Formula & Symmetry & Case & Theory & Substitution energy [eV] \\
\hline
LaAs5 & P21/m & point defect P_As (5-fold site), 1 of 30 replaced & GGA-PBEsol & 0.03 \\